1. InGaZnO4 with an amorphous structure, O atom (neighbours Ga at 1.77 Å (which has 4 O), Ga at 1.85 Å (4 O), Zn at 2.01 Å (4 O); 3.07 Å from the defect) at an O vacancy holding one H (charge +1; as H on metal; the missing O was bonded to 2 Ga and 1 Zn; nearest metals Ga at 1.8 Å, Zn at 1.8 Å, Ga at 2.9 Å, Zn at 3.8 Å and Ga at 3.9 Å): LAK on r2SCAN geometries (remark: such values missed their lab check; a learned potential made the glass) ¹⁷O quadrupole coupling constant (C_Q) 4.69 MHz, quadrupole asymmetry parameter η 0.35